DFT results

Pm-3m FeNi3(100) on P4/nmm Ta2Se(001); r2SCAN+rVV10; ideal work of separation: 1.64 J/m^2; closest atomic contact across the interface: 2.41 Å; contact potential: 1.20 eV